First-principles data

* NiSi2 in Fm-3m, K migration by the vacancy mechanism, on Si's site, paired with a vacancy of Si: r²SCAN (remark: this method missed its lab check) Q at fixed vacancy concentration 0.47 eV